Simulation summary

Task: estimate the DFT-PBEsol result for AgCu4Ni3 (Pmm2).
Answer: bulk modulus 180 GPa

Task: estimate the DFT-PBEsol result for the (110) surface of RuIr (I41/amd) (6.7 Å film).
Answer: density of states within about 0.2 eV of the Fermi level 1.399 states/eV per atom

Q: What does DFT (r2SCAN) give for BGaNa2O4 (I-4)?
A: The hole mass (harmonic mean over directions) is 2.719 m_e.

Task: estimate the mBEEF result for the (110) surface plane of InIr2Ti (P4/mmm) (6.3 Å film).
Answer: work function 4.70 eV

Task: estimate the DFT-PBEsol result for the (100) surface plane of LaZn4 (Cmcm) (9.4 Å film).
Answer: work function 3.91 eV

Task: estimate the PET-MAD-S 1.6 (machine-learned potential) result for Cu4GeSnTe6 (Cm).
Answer: bulk modulus 51 GPa

Task: estimate the DFT-PBEsol result for a neutral oxygen-site vacancy (VO) (next to 2 Fe) in Fe3LiO12Sr4 (Im-3m) (40-atom cell).
Answer: density of states within about 0.4 eV of the Fermi level 0.264 states/eV per atom, spin polarisation near the Fermi level 36.04 % and largest spin moment on one atom 2.472 μB

Task: estimate the hybrid DFT (HSE06) result for Pb7F12Cl2 (P-6).
Answer: theoretical widest gap near the Fermi level 5.373 eV and theoretical gap between filled and empty levels 5.373 eV

In the lab, undoped Ca3O8V2 (R3c) shows an optical gap of 3.5 eV (fundamental absorption boundary, optical absorption).
Task: estimate the DFT-PBEsol result for magnesium at the vanadium position (Mg_V) in Ca3O8V2 (C2/m) (1 in 8) (remark: doubtful).
Answer: theoretical widest gap near the Fermi level 2.591 eV

Task: estimate the DFT (LDA) result for Fe substituting for Cu in GeCu2O4 (C2/c) (1 in 8) (remark: doubtful: the moment doesn't fit the electron count, so bands are partly filled on this k-mesh).
Answer: net spin moment of the cell 3.86 μB and largest spin moment on one atom 3.665 μB

Q: What does HISS give for Bi2O6S (C2/c)?
A: The theoretical band gap is 4.71 eV.

Q: What does r2SCAN+SOC give for the (001) surface plane of GeMo5Nb6 (Immm) (13.5 Å film) (remark: doubtful: it includes the strain energy of another functional's geometry)?
A: The surface energy is 2.90 J/m2.

Task: estimate the DFT (r2SCAN) result for gallium at the tin position (GaSn) (next to 1 Ge and 3 Sn) in Ge2Si5Sn5 (Pm) (1 in 10).
Answer: substitution energy -0.38 eV

Q: What does WC give for CSeY2 (P63/mmc)?
A: The theoretical gap between filled and empty levels is 0.000 eV.

Q: What does DFT (r2SCAN) give for the (11-20) surface of Zr2Ni3CuGa2 (P3m1) (4.1 Å film)?
A: The density of states within about 0.2 eV of the Fermi level is 0.780 states/eV per atom.

Q: What does hybrid DFT (HSE06) give for Zr substituting for Sc in LiSc2RuO6 (P21/c) (1 in 8) (remark: not the ground state)?
A: The theoretical gap between filled and empty levels is 1.226 eV, the net spin moment of the cell is 11 μB and the largest spin moment on one atom is 1.820 μB.

Q: What does DFT (r2SCAN) give for the (110) surface plane of Ba2MgO6S (Fm-3m) (5.5 Å film)?
A: The electron affinity is 2.87 eV.

Q: What does DFT-PBEsol give for Li substituting for Pd (next to 3 Cd and 6 La) in LaPdCd (P31m) (1 in 9)?
A: The substitution energy is 1.78 eV.

Task: estimate the MACE-MPA-0 (machine-learned potential) result for a neutral gallium-site vacancy (VGa) (site 3 of 3) in Ga8Mg2Pd (P4/mmm) (33-atom cell, from the pure elements).
Answer: defect formation energy 0.36 eV

Task: estimate the DFT-PBEsol result for Ru2Ni3Pt5Pd2 (Imm2).
Answer: volume 13.6 Å³/atom

Task: estimate the DFT-PBEsol result for titanium at the tantalum position (TiTa) in N3NbTa2 (P63/mmc) (1 in 16).
Answer: substitution energy -0.98 eV

Q: What does hybrid DFT (HSE06) give for the (110) surface plane of Au3Hf2Pd (P4mm) (4.9 Å film) (remark: doubtful: it includes the strain energy of another functional's geometry)?
A: The surface energy is 1.43 J/m2.

Q: What does DFT-PBEsol give for the (10-10) surface of Yb3AuIn3Ge2 (P-62m) (12.6 Å film)?
A: The density of states within about 0.2 eV of the Fermi level is 3.525 states/eV per atom.

Task: estimate the HLE16 result for a (001) film of LuVO4 (about 8 Å thick (on the ordered crystal's own axes)).
Answer: theoretical band gap 2.15 eV